Computed values

Formula	Symmetry	System	Theory	Maximum local spin moment [μ_B]
KMnVF6	P312	-3% biaxial strain in the (0001) plane	HLE16	4.727